* indium gallium nitride In₂GaN₃ (Cmc2₁, #36), (100) facet, 10.4 Å thick layer: PET-OMat-S (machine-learned potential) surface energy 1.39 J/m²
* Cd₁₂S₉Te₂Se (P31m, #157): r2SCAN volume 27.2 Å³ per atom